Calculated properties

compound	symmetry	case	functional	remark	result
tetragonal MgGa$_2$SiN$_4$	I$\bar{4}$2m, No. 121	-1.5% biaxial strain parallel to (001)	GW (G0W0 from r2SCAN)	-	calculated VBM–CBM gap 4.67 eV
monoclinic In$_2$Ga$_2$AsP$_2$Sb	P2, No. 3	P = 1 GPa	PBEsol	-	volume 25.0 Å³ per atom
LaAu2Sn2	I4/mmm	-	MACE-MPA-0 (machine-learned potential)	without LO-TO splitting	top zone-centre optical mode 196 cm-1
tetragonal Ti$_2$HfZn$_3$	P4/mmm, No. 123	-	r2SCAN+SOC	-	volume 16.0 Å³ per atom